| Crystal | Symmetry | Functional | Mass density [g/cm³] | Formation energy with respect to competing phases [meV/atom] |
|---|---|---|---|---|
| Mo2N2ICl5 | P-1 | r2SCAN+D4 | 3.31 | 111 |